DFT results

ZrPt3S4Se4 (P3m1) by rVV10 → electron band mass 0.47 mₑ
PdAuAgCu (P4mm) by PET-OMAD-S (machine-learned potential) → lowest optical-branch frequency at the BZ center (negative for an imaginary mode) 83.14 cm^-1
W4PdSi5 (P4/mmm) by DFT-r2SCAN → crystallographic density Dx 11.65 g cm⁻³, mean distance to the closest neighbouring atom 2.612 angstrom, a-axis length 3.091 angstrom, lattice parameter c 14.65 angstrom, average distance from the W site to its 8 nearest neighbors 2.617 angstrom
Ag2ZnSnS4 (I-42m), +1.5% biaxial strain in the (001) plane by CAM-B3LYP → calculated band gap 4.0 eV
SnPbSi2O8 (Cmm2) by DFT-HSE06 → calculated lowest direct bandgap 2.476 eV
CsRbNa2TiTe4 (P2) by DFT-PBEsol (remark: doubtful) → average ε∞ 4.720, polarization-averaged long-wavelength refractive index 2.172
CsSiS3 (P-1), +0.75% uniaxial strain along [100] by optB88-vdW → E(ε) − E(0) 0.346 meV/atom, uniaxial stress σ (positive in tension) 0.539 GPa
ordered CsNa0.5Li0.5ZnSe2 (C222) by PET-OMat-S (machine-learned potential) → heat of formation -1.0 eV/atom
Pd3Al (P4/mbm) by HSE12s → calculated band gap 0.0 eV
Pd3PtS8 (P-3m1) by SCAN+rVV10 → formation energy referenced to the P-3m1 phases of PdS2 and PtS2 0.152 meV/atom
Rb2NaInCl4 (P2/m) by PET-OMat-S (machine-learned potential) (remark: without LO-TO splitting) → highest phonon wavenumber at q = 0 (without LO–TO splitting) 157 cm^-1
Sr2Mg3AsP7 (Cm) by DFT-PBEsol → bulk modulus B0 57 GPa